rhombohedral CdTe2Zn (No. 160), Te-on-Zn antisite (Te(Zn)); DFT-HSE06 (remark: further charges may be stable); double donor level (2+/1+) above Ev: 0.02 eV; double donor level (2+/1+) below Ec: 1.67 eV; donor level (1+/0) above Ev: 0.33 eV; donor level (1+/0) below Ec: 1.36 eV; transition level (0/2−) above Ev: 1.28 eV; transition level (0/2−) below Ec: 0.41 eV
CaP2O6 (Cc), O vacancy, site 4a at 0.16 0.22 0.65, in the growth that favours it most; r2SCAN with HSE06 band edges (remark: further charges may be stable); formation energy (charge +2, Fermi level at VBM): -4.44 eV; formation energy (charge +1, Fermi level at VBM): -0.76 eV; formation energy (charge 0, Fermi level at VBM): 1.32 eV